r²SCAN gives C on Si's site next to F on C's site in 4H-SiC [P63mc] (4H polytype, charge +2, Cs symmetry, local vibrational mode: the 2nd highest of 3, mostly of atoms other than the defect's C and F, in a phonon gap) (remark: its lab check passed, but had no case like this) a harmonic wavenumber of 690 cm-1.
r2SCAN+rVV10 gives a gain peak (mostly the umbrella of CH3 bonded to Ga) in the infrared difference spectrum (after less before, reacting groups only, field normal to the surface, 20 cm-1 line width) of the step GaMe3 → GaMe2* + Me* on pristine Ir(111) (1.0 nm² cell) (remark: such values missed their lab check in r2SCAN+rVV10; the product may have lower forms) a harmonic wavenumber of 1164 cm-1.
PBEsol predicts that the band of the antisymmetric N-C stretch of CH3 bonded to N (mixed with the rock of CH3 bonded to N; the higher in wavenumber of 2 such; one mode per cell) at the reacting site after the step O-HfCl3* + Me2NNH2 → O-HfCl2(NHNMe2)* + HCl (earlier: HfCl4 binds at O-H and loses Cl as HCl) on α-cristobalite SiO2(101) with 4.9 single silanols per nm² (1.6 nm² cell) (remark: such values missed their lab check in r2SCAN+rVV10; the product may have lower forms) has a harmonic wavenumber of 1193 cm-1.
PBEsol predicts that the band of the Zr-O stretch of OH bonded to In and Zr (one mode per cell) at the reacting site before the step O-ZrCl3* + H2O → O-ZrCl2(OH)* + HCl (earlier: ZrCl4 binds at O-H and loses Cl as HCl) on a-InGaZnO<sub>4</sub> terminated by OH at an areal density of 6.9 nm⁻² (1.2 nm² cell) (remark: such values missed their lab check in r2SCAN+rVV10; one small patch, and a learned potential made the glass; other bonds also changed, which the equation doesn't show; less sure, as it couples to atoms that were held) has a harmonic wavenumber of 615 cm-1.